Simulation summary

Calculations on RhSi (Pnma, no. 62) (Rh excess of 0.2 at.%) with RPBE + dilute-defect thermodynamics (remark: the same calculation in r2SCAN missed its lab check on diffusion in compounds; a lower path may exist) yield an effective activation energy of Rh vacancy diffusion along the c axis at 300 °C (formation + migration) of 6.50 eV, a Q_eff ∥ c (300 °C, Rh antisite-vacancy pair, formation + migration) of 1.40 eV, a Q_eff ∥ c (300 °C, Si antisite-vacancy pair, formation + migration) of 11.24 eV, a Q_eff for c-axis diffusion via divacancies at 300 °C, E_f + Em of 5.03 eV and an effective activation energy of Rh interstitial diffusion along the c axis at 300 °C (formation + migration) of 3.32 eV.

Calculations on Rh2Si (Pnma, no. 62) (Rh excess of 0.2 at.%) with PBEsol + dilute-defect thermodynamics (remark: the same calculation in r2SCAN missed its lab check on diffusion in compounds) yield an Ea,eff(V_Rh, ∥b, 300 °C), formation + migration of 3.07 eV, an effective activation energy for diffusion along b via the Si antisite-vacancy pair at 300 °C (formation + migration) of 7.02 eV, an effective Arrhenius activation energy at 300 °C for interstitial diffusion of Rh along [010], defect formation included of 4.11 eV and an effective Arrhenius activation energy at 300 °C for interstitial diffusion of Si along [010], defect formation included of 5.39 eV.